Computed values

| formula | case | functional | remark | penetration energy of the molecule through the preadsorbed layer vs. gas phase [eV] |
|---|---|---|---|---|
| Zn(C₂H₅)₂ adsorbed on the Mo(110) surface precovered with 8.0 × 10^14 Cl atoms/cm² | surface cell area 1.12 nm² | rev-vdW-DF2 | a rough estimate, and no saddle | 0.25 |
| Ir(CH₂CHCH₂)₃* on NH-precovered Ir(211), 7.7 NH nm⁻² | surface cell area 1.82 nm² | r2SCAN+rVV10//rev-vdW-DF2 | a rough estimate, and no saddle | -0.09 |